{"compound": "As3 Cu1 Na1 Rb3 Si1", "space_group": "P6̄, #174", "method": "HSE06", "computed band gap [eV]": 0.95}